Computed values

Compound	Symmetry	Theory	Remark	Result
SrMoO3	#123	r2SCAN+U	-	n(Mo 4d) per atom summed over filled states 3.9; mean energy of the filled molybdenum 4d states measured from the Fermi level -4.47 eV; n(O 2p) per atom summed over filled states 5.1; mean energy of the filled oxygen 2p states measured from the Fermi level -4.63 eV
ZnTiNb2O8	#3	r²SCAN	-	magnitude of the Ti quadrupole coupling constant 21.4 MHz; highest NQR transition frequency for Ti 4.41 MHz
LuBiTe3	#160	r2SCAN+rVV10	-	calculated bandgap 1.27 eV
ordered Hf2.5Zr0.5Zn2	#123	r²SCAN	-	bare plasma frequency ωpl 2.69 eV; root-mean-square Fermi velocity 3.29 ×10⁵ m/s; electrical resistivity times electron MFP 25.2 ×10⁻¹⁶ Ω m²; minimum unscreened plasma frequency 1.14 eV; plasma frequency along the direction where it is highest 3.20 eV; ρλ product along the best axis 18.6 ×10⁻¹⁶ Ω m²
SrNiC	P4/nmm	r2SCAN+rVV10	-	absorption cross section per unit volume of a small sphere in water from 400 to 700 nm 34 μm²/μm³; absorption cross section per unit volume of a small sphere in water from 700 to 1350 nm 6.9 μm²/μm³
MoO(PO4)	#2	r2SCAN+U	-	net spin moment 0.00 μB/atom
ZrFePt2	#139	r²SCAN	-	ε″ (interband, 3 eV) 16; ε″ (interband, 5 eV) 10
ordered CuIn1.5Ga4.5	#71	r²SCAN	-	CIE 1976 lightness 93; CIELAB red-green coordinate a* 0.00; b* (CIELAB color) 0.00; C* value in CIELAB color space 0.00
Sc3HfZn4	P4/mmm	r²SCAN	metallic, and in good metals electrons carry most of the heat	electronic contribution to the thermal conductivity at 300 K (Wiedemann–Franz law) 21 W/m-K; K/μ 1.80; longitudinal acoustic velocity 4.93 km/s; sound velocity vT (shear mode) 2.79 km/s; mean acoustic wave velocity 3.10 km/s; T_Debye 350 K; minimum phonon thermal conductivity 0.84 W/m-K
Pt5Zn2Sn	#55	r²SCAN	-	bare plasma frequency ωpl 2.88 eV; root-mean-square Fermi velocity 5.45 ×10⁵ m/s; electrical resistivity times electron MFP 34.3 ×10⁻¹⁶ Ω m²; minimum unscreened plasma frequency 2.68 eV; plasma frequency along the direction where it is highest 3.17 eV; ρλ product along the best axis 28.8 ×10⁻¹⁶ Ω m²
Ca2Cr2O7	#12	r2SCAN+U	-	heat of formation -2.47 eV atom⁻¹
Lu(ClO4)3·3H2O	#2	HSE06	-	calculated bandgap 7.89 eV
HoRhIn5	#123	r²SCAN	-	worst-axis ρ0λ 24.5 ×10⁻¹⁶ Ω m²
SrYCuTe3	#11	r2SCAN+rVV10	-	electron effective mass for density of states calculations 0.82 m_0; conduction band effective density of states Nc at 300 K 1.8e+19 cm⁻³; energy difference between the first and second conduction bands 0.47 eV; effective mass of a hole (m*h) 0.74 m_0; DOS effective mass m*_DOS (holes) 1.9 m_0; effective DOS Nv (T = 300 K) 6.6e+19 cm⁻³
Pb2MgIrO6	P21/c	r²SCAN	-	n(Pb 6s) per atom summed over filled states 1.8; mean energy of the filled lead 6s states measured from the Fermi level -6.36 eV; n(Pb 6p) per atom summed over filled states 0.9; mean energy of the filled lead 6p states measured from the Fermi level -4.01 eV; n(Ir 5d) per atom summed over filled states 6.1; mean energy of the filled iridium 5d states measured from the Fermi level -5.12 eV
VCr2Ru	#216	r²SCAN	-	site-averaged V spin moment (incl. induced contributions) 0.93 μB